Computed values

Cu2C2N2SeS [Pm], 1 + 1 superlattice by DFT (r2SCAN) → electron effective mass m* 1.74 m_0
Sn2SeS [P-1], 2 + 2 superlattice by r²SCAN+rVV10 → electron effective mass m* 0.20 m_0
S2Sn [No. 122] by WC → electron effective mass m* 0.33 m_0
AgAl2AuS4 [No. 156], 3:3 superlattice by hybrid DFT (HSE06) → electron effective mass m* 0.47 m_0
CaBiSbO4 [C2/m], 2 + 2 superlattice by DFT (r2SCAN) → electron effective mass m* 0.61 m_0
AgBrGa2S3 [No. 8] by hybrid DFT (HSE06) → electron effective mass m* 0.25 m_0
Al2AsBiCs2H2 [No. 156], 1:1 superlattice by DFT (r2SCAN) → electron effective mass m* 0.17 m_0
NaCdInS3 [Cm] by DFT (PBEsol) → electron effective mass m* 0.21 m_0
Br6Rb2Zr [No. 225] by hybrid DFT (HSE06) (remark: doubtful) → electron effective mass m* 1.64 m_0
BiISe [No. 186] by optPBE-vdW → electron effective mass m* 0.58 m_0
HRbTe [No. 11] by DFT-LDA → electron effective mass m* 0.29 m_0
LaGdTa2O8 [P2], 1 + 1 superlattice by DFT (PBEsol) (remark: doubtful) → electron effective mass m* 9.24 m_0
Al2S2Te [I41md] by TASK → electron effective mass m* 0.47 m_0
AuGeInS2Se2 [No. 5], 1:1 superlattice by DFT (r2SCAN) → electron effective mass m* 0.14 m_0
AuCs2CuSe2 [No. 12] by DFT (PBEsol) → electron effective mass m* 0.34 m_0
CaMgN3Nb [No. 5] by MS-B86bl → electron effective mass m* 0.60 m_0